Simulation summary

Task: estimate the revTPSS result for DyTaO₄ (dysprosium orthotantalate) in P2/c, No. 13.
Answer: magnetic moment 0.83 μB per atom

Task: estimate the revPBE result for CrN in I4/mmm (+2% uniaxial strain along [001]).
Answer: magnetic moment 0.00 μB per atom

Q: What does DFT-PBE give for CrTi₆C₄Al in P6̄m2, No. 187 ((0001) biaxial strain, ε = -0.5%)?
A: The magnetic moment is 0.18 μB per atom.

Task: estimate the DFT-r2SCAN result for BaMn₂Sb₂ in I4/mmm, No. 139 (remark: not the ground state).
Answer: magnetic moment 1.65 μB per atom

Task: estimate the DFT-HSE06 result for FePO4 in Cmcm (spins alternating (001) planes).
Answer: magnetic moment 0.00 μB per atom

Task: estimate the PBE+U result for CdNi7O8 in Amm2.
Answer: magnetic moment 0.12 μB per atom

Task: estimate the DFT-r2SCAN result for CrNbN₂ in R3̄m, No. 166.
Answer: magnetic moment 0.48 μB per atom

Q: What does r2SCAN+rVV10 give for CrNbO₄ (chromium orthoniobate) in I4̄m2, No. 119 ((110) biaxial strain, ε = -0.5%)?
A: The magnetic moment is 0.50 μB per atom.